{"compound": "HgIn2Te4", "space_group": "P-42c", "system": "temperature: 600, bands: hse06, carriers: holes, doping: 19", "method": "r²SCAN's bands fitted to HSE06's (with spin-orbit coupling)", "SOC-included HSE06 gap of the input bands [eV]": 1.17}
{"compound": "Al6Sb4Te3", "space_group": "R3", "method": "r²SCAN+rVV10", "formation enthalpy [eV per atom]": -0.33}
{"compound": "SrPtBi", "space_group": "F-43m", "method": "r2SCAN", "net magnetization [μB per atom]": 0.00}
{"compound": "CrMg4S5", "space_group": "Cc", "system": "temperature: 300", "method": "HSE06", "4-phonon scattering normalised by total scattering for heat-transporting modes at 300 K (phonon Boltzmann equation, HSE06 hybrid DFT) [%]": 11.2, "cutoff MFP giving half of the total lattice thermal conductivity at 300 K by the BTE with the HSE06 hybrid functional [nm]": 57.6}
{"compound": "SeTe", "space_group": "P4/nmm", "system": "wavelength: 633, thickness: 10", "method": "r²SCAN, for the best-conducting or the mean polarisation", "lowest plasmon excitation energy (polarization-averaged or polarized along the best-conducting direction) [eV]": 3.79}
{"compound": "GaMoO3", "space_group": "R3m", "method": "r²SCAN+U", "net magnetization [μB per atom]": 0.00}
{"compound": "CaCeNb2O8", "space_group": "C2", "method": "PBEsol", "shear modulus μ [GPa]": 58, "Young's modulus [GPa]": 152}
{"compound": "BeSe2Zn", "space_group": "I-42d", "method": "HSE06", "computed energy gap [eV]": 3.58}
{"compound": "BeGeN2", "space_group": "P-4m2", "system": "carriers: electrons", "method": "a thermal average over PBEsol's bands (fitted to HSE06's, with spin-orbit coupling)", "HSE06 conductivity effective mass of electrons [m_0]": 0.379}
{"compound": "S3Y4Zn", "space_group": "I4/mmm", "method": "r²SCAN, for the best-conducting or the mean polarisation", "remark": "above a zero of ε1 at 0.79 eV that is too damped to count", "lowest plasmon excitation energy (polarization-averaged or polarized along the best-conducting direction) [eV]": 12.62}
{"compound": "B2O6SrZr", "space_group": "R-3", "method": "DD-RSH-CAM with spin-orbit coupling", "computed DD-RSH-CAM minimum direct gap minus fundamental gap [eV]": 0.00}
{"compound": "T′-La438", "method": "r²SCAN+U", "net magnetization [μB per atom]": 0.00}
{"compound": "Ca4O5V", "space_group": "I4/m", "method": "r²SCAN+U", "formation enthalpy [eV per atom]": -3.04}
{"compound": "As2Sn3", "space_group": "R-3m", "method": "vdW-DF3-opt2", "volume [Å³/atom]": 25.9}
{"compound": "strontium titanate", "space_group": "R3c", "method": "r2SCAN", "computed energy gap [eV]": 2.49, "experimental value": "SrTiO3 (Pm-3m): band gap = 3.2 eV (298 K)"}
{"compound": "O9P2Sb2Tl2", "space_group": "P2_12_12", "method": "G0W0 from r²SCAN (with r²SCAN's spin-orbit coupling added)", "computed lowest direct G₀W₀ quasiparticle gap including SOC [eV]": 4.89, "computed G0W0+SOC direct–fundamental gap difference [eV]": 0.05}